{"compound": "Ge2SiN4", "space_group": "Imma", "system": "neutral germanium monovacancy (V_{Ge}) (4-fold site), 28-atom cell, from the pure elements", "method": "LDA", "remark": "doubtful: it includes the strain energy of another functional's geometry", "formation energy [eV]": 7.92}
{"compound": "zeta-Fe2N-type W2C", "system": "neutral native carbon interstitial (C_{i}), 24-atom cell, W-rich", "method": "r2SCAN", "remark": "doubtful: it includes the strain energy of another functional's geometry", "formation energy [eV]": 1.90}
{"compound": "InGaAl2O6", "space_group": "R3", "system": "neutral Ga interstitial, 40-atom cell, from the pure elements", "method": "PBE+D3(BJ)", "remark": "doubtful: it includes the strain energy of another functional's geometry", "formation energy [eV]": 6.66}
{"compound": "ordered In1.5Al0.5O3", "space_group": "R3", "system": "neutral aluminum-on-indium antisite defect (Al_{In}) (site 2 of 3), 40-atom cell, from the pure elements", "method": "LDA", "remark": "doubtful: it includes the strain energy of another functional's geometry", "formation energy [eV]": -2.73}
{"compound": "Ge", "space_group": "P43212", "system": "neutral Ge vacancy (site 2 of 2), 24-atom cell, from the pure elements", "method": "GFN1-xTB (tight binding)", "formation energy [eV]": 1.08}
{"compound": "Cs2LiInBr6", "space_group": "Fm-3m", "system": "neutral hydrogen interstitial (H_{i}), 30-atom cell, from the pure elements", "method": "PBEsol", "remark": "doubtful: it includes the strain energy of another functional's geometry", "formation energy [eV]": 1.06}
{"compound": "δ-HfN", "system": "neutral native nitrogen interstitial (N_{i}), 32-atom cell, Hf-rich", "method": "PET-MAD-S 1.6 (machine-learned potential)", "formation energy [eV]": 6.92}
{"compound": "rock-salt AgBr", "space_group": "Fm-3m", "system": "neutral Ag interstitial, 32-atom cell, Ag-rich", "method": "PBE", "remark": "doubtful: it includes the strain energy of another functional's geometry", "formation energy [eV]": 1.76}
{"compound": "rhombohedral Ca3SiO5", "space_group": "R3m", "system": "neutral Ca vacancy (site 1 of 3), 27-atom cell, from the pure elements", "method": "PBE+rVV10L", "remark": "doubtful: it includes the strain energy of another functional's geometry", "formation energy [eV]": 7.76}
{"compound": "Al4BAs5", "space_group": "Cm", "system": "neutral arsenic monovacancy (V_{As}) (site 3 of 5), 30-atom cell, from the pure elements", "method": "MACE-MPA-0 (machine-learned potential)", "formation energy [eV]": 2.92}
{"compound": "ScIn4AlN6", "space_group": "Cm", "system": "neutral aluminum-on-indium antisite defect (Al_{In}) (site 3 of 4), 36-atom cell, from the pure elements", "method": "MACE-MPA-0 (machine-learned potential)", "formation energy [eV]": -2.61}
{"compound": "Sc2PBr3", "space_group": "P4/mmm", "system": "neutral scandium monovacancy (V_{Sc}), 24-atom cell, from the pure elements", "method": "PBE", "formation energy [eV]": 3.45}